DFT results

lithium bismuthate (LiBiO3) (space group No. 56) by r2SCAN → total magnetic moment per atom 0.00 μ_B/atom
alpha-zirconium nitride bromide by r²SCAN+rVV10 → total magnetic moment per atom 0.00 μ_B/atom
VK3Se4 (space group No. 121) by r2SCAN → total magnetic moment per atom 0.00 μ_B/atom
low-temperature argyrodite Cu8GeS6 by HSE06 → total magnetic moment per atom 0.00 μ_B/atom
InBiBa4O8 (space group No. 65) by r2SCAN → total magnetic moment per atom 0.00 μ_B/atom
ZnLaC (space group No. 12) by r2SCAN (remark: the magnetic order is undecided) → total magnetic moment per atom 0.07 μ_B/atom
uranium disilicide (USi2) (space group No. 141) by r2SCAN (remark: the magnetic order is undecided) → total magnetic moment per atom 0.00 μ_B/atom
TaTiB4 (space group No. 191) by r2SCAN → total magnetic moment per atom 0.00 μ_B/atom
Ca6Pt2N (space group P21/c) by r2SCAN → total magnetic moment per atom 0.00 μ_B/atom
NbAg3Te4 (space group No. 215) by r²SCAN+rVV10 → total magnetic moment per atom 0.00 μ_B/atom
Nb2TaTe6 (space group No. 12) by r²SCAN+D4 → total magnetic moment per atom 0.00 μ_B/atom
Hg8Cd7RhO16 (space group C2/m) by HSE06 → total magnetic moment per atom 0.00 μ_B/atom
In2GeS (space group No. 122) by HSEsol → total magnetic moment per atom 0.00 μ_B/atom
InTa11Si24 (space group No. 5) by r2SCAN → total magnetic moment per atom 0.00 μ_B/atom
scheelite-type lutetium orthovanadate (space group No. 88) by r²SCAN+rVV10 → total magnetic moment per atom 0.00 μ_B/atom
TaGe2 (space group P6222) by LDA → total magnetic moment per atom 0.00 μ_B/atom
thulium(III) sulfide (Tm2S3) (space group No. 62) by HSE06+D3 (remark: 4f moments left out) → total magnetic moment per atom 0.00 μ_B/atom
Sb3Te (space group No. 63) by r²SCAN+rVV10 → total magnetic moment per atom 0.00 μ_B/atom
rhodium monotelluride (RhTe) (space group No. 194) by r²SCAN+rVV10 → total magnetic moment per atom 0.00 μ_B/atom
Al2Sr2O5 (space group No. 46) by HSE06 → total magnetic moment per atom 0.00 μ_B/atom
In3SbS2 (space group No. 71) by r2SCAN → total magnetic moment per atom 0.00 μ_B/atom
AuHf3N (space group No. 221) by r²SCAN+rVV10 → total magnetic moment per atom 0.00 μ_B/atom
Sc6O5 (space group No. 12) by r²SCAN+rVV10 → total magnetic moment per atom 0.00 μ_B/atom
Pb8Ti7SnO24 (space group Pm-3m) by HSE06 → total magnetic moment per atom 0.00 μ_B/atom
Li2Mg3Si2 (space group R-3m) by r²SCAN+rVV10 → total magnetic moment per atom 0.00 μ_B/atom
Ir2Mg3La4 (space group No. 10) by r2SCAN → total magnetic moment per atom 0.00 μ_B/atom
Sc31Sr16SbO64 (space group No. 8) by r2SCAN → total magnetic moment per atom 0.00 μ_B/atom
SnCdAg2Te2Se2 (space group No. 42) by r²SCAN+rVV10 → total magnetic moment per atom 0.00 μ_B/atom
In24Sc7BiS48 (space group No. 146) by HSE06 → total magnetic moment per atom 0.00 μ_B/atom
MnP-type PdSi (space group Pnma) by r2SCAN → total magnetic moment per atom 0.00 μ_B/atom
Ca4Cu3Al (space group Cm) by r2SCAN → total magnetic moment per atom 0.00 μ_B/atom
In2Ba3O5Te (space group No. 123) by HSE06 → total magnetic moment per atom 0.00 μ_B/atom